First-principles data

Calculations on a two-dimensional crystal of Hf2SeTe3 [Pm] (3 layers) with vdW-DF3-opt2 yield a near-Fermi-level density of states (DOS, window half-width ≈ 0.2 eV) of 0.183 states/eV per atom.
Calculations on a sheet of FeNb2S6 [C2/m] (1 layer) with HSE06 (remark: doubtful: the cells may be in different spin or electronic states, so their differences needn't come from the stated change) yield a near-Fermi-level density of states (DOS, window half-width ≈ 0.2 eV) of 0.088 states/eV per atom and a spin polarization ratio near the Fermi energy of 8.68 %.
Calculations on the (110) facet of intermetallic ScAuAg [I4mm] (7.4 Å film) with PBEsol yield a near-Fermi-level density of states (DOS, window half-width ≈ 0.2 eV) of 0.719 states/eV per atom.
With PBEsol, we obtain for the (110) facet of chromium titanium zirconium nitride CrTiZrN3 [I4mm] (8.7 Å film) a near-Fermi-level density of states (DOS, window half-width ≈ 0.2 eV) of 0.282 states/eV per atom, a spin polarization ratio near the Fermi energy of -16.15 % and a highest spin magnetic moment among all atomic sites of 2.688 μB.
With PBEsol, we obtain for the (11-20) surface of Ag2Cu4Al [R3m] (6.8 Å film) (remark: doubtful) a near-Fermi-level density of states (DOS, window half-width ≈ 0.2 eV) of 0.197 states/eV per atom.
With r2SCAN, we obtain for the (010) facet of Pt5PdGe2Si [Amm2] (5.7 Å film) a near-Fermi-level density of states (DOS, window half-width ≈ 0.2 eV) of 0.534 states/eV per atom.
With vdW-DF3-opt1, we obtain for the titanium niobium carbide TiNb4C4 [I4/m] a near-Fermi-level density of states (DOS, window half-width ≈ 0.2 eV) of 0.491 states/eV per atom.
With PBEsol, we obtain for the (110) facet of intermetallic Ti3Mo [Imma] (6.8 Å film) a near-Fermi-level density of states (DOS, window half-width ≈ 0.2 eV) of 1.580 states/eV per atom.
With HSE06, we obtain for the (100) surface of Rh3Ga [Pmmn] (8.7 Å film) a near-Fermi-level density of states (DOS, window half-width ≈ 0.2 eV) of 0.501 states/eV per atom.
With LDA, we obtain for the (001) surface of Ti3Cu2Al4 [C2/m] (13.5 Å film) a near-Fermi-level density of states (DOS, window half-width ≈ 0.2 eV) of 0.599 states/eV per atom.
With HISS, we obtain for the (10-10) facet of intermetallic Pt2Pd7 [P-62m] (13.1 Å film) a near-Fermi-level density of states (DOS, window half-width ≈ 0.2 eV) of 0.907 states/eV per atom.
Calculations on the (110) facet of intermetallic Sr2AgZn [P4/mmm] (5.4 Å film) with LDA yield a near-Fermi-level density of states (DOS, window half-width ≈ 0.2 eV) of 0.668 states/eV per atom.